{"compound": "the aqueous equilibrium [Ag(CH2N5)(H2O)] ⇌ [Ag(CH2N5)(OH)]⁻ + H⁺", "system": "ligand, in any protonation state: 5-aminotetrazolate", "method": "PBE0-D3(BJ)/SMD//B3LYP-D4 with 12 explicit outer waters", "remark": "the same calculation in ωB97M-V/SMD missed its lab check; the method's mean absolute error on like measurements is 2.2 log units", "acid ionization constant (pK_a) at 25 °C": 8.5}
{"compound": "the aqueous equilibrium [TeO(C2H3O2)(OH)4]⁻ ⇌ [TeO2(C2H3O2)(OH)3]²⁻ + H⁺", "system": "ligand, in any protonation state: acetate", "method": "LC-ωPBE-D3(BJ)/SMD//B3LYP-D4 with no outer waters and a literature proton hydration energy", "remark": "the same calculation in ωB97M-V/SMD missed its lab check; the method's mean absolute error on like measurements is 4.1 log units", "acid ionization constant (pK_a) at 25 °C": 15.6}
{"compound": "[Sr(C3H2O4)(H2O)7] = [Sr(C3H2O4)(OH)(H2O)5]⁻ + H2O + H⁺ in water", "system": "ligand, in any protonation state: malonate", "method": "ωB97M-V/SMD//B3LYP-D4 with 12 explicit outer waters", "remark": "this method missed its lab check; the method's mean absolute error on like measurements is 1.6 log units", "acid ionization constant (pK_a) at 25 °C": 13.7, "standard reaction free energy ΔG° at 25 °C [kJ/mol]": 78.2}
{"compound": "aqueous acid–base equilibrium [Sn(C3H2O4)(OH)2(H2O)2] ⇌ H⁺ + [Sn(C3H2O4)(OH)3(H2O)]⁻", "system": "ligand, in any protonation state: malonate", "method": "r²SCAN-D4/SMD//B3LYP-D4 with 12 explicit outer waters", "remark": "the same calculation in ωB97M-V/SMD missed its lab check; the method's mean absolute error on like measurements is 2.6 log units", "acid ionization constant (pK_a) at 25 °C": 3.4}